DFT results

When a freestanding (001)-oriented HfO$_{2}$ thin film 2 cation layers thick, cut from the ferroelectric orthorhombic Pca2_1 phase (polar axis c, with 2 H2O taken up on each face per 26 Å² cell) is calculated with r²SCAN+rVV10 (remark: not checked against measurements; it may have no barrier to the lower form; only metastable), the effective coordination number (ECoN) of cation layer 1 from the positive polar face is 6.6 and the effective coordination number (ECoN) of cation layer 2 from the positive polar face is 7.5.
We ran r²SCAN+rVV10 on a free-standing (100) film of 12 cation layers cut from tetragonal (P42/nmc) Hf0.5Zr0.5O2 (indexed on a 3.6 × 3.6 × 5.2 Å cell, Hf and Zr in alternate planes, bare) (remark: not checked against measurements) and found that its effective coordination number in cation layer 1 from the surface, averaged over both faces is 5.6, its effective coordination number in cation layer 2 from the surface, averaged over both faces is 6.6, its effective coordination number in cation layer 3 from the surface, averaged over both faces is 6.2, its effective coordination number in cation layer 4 from the surface, averaged over both faces is 6.6, its effective coordination number in cation layer 5 from the surface, averaged over both faces is 6.3 and its effective coordination number in cation layer 6 from the surface, averaged over both faces is 6.5.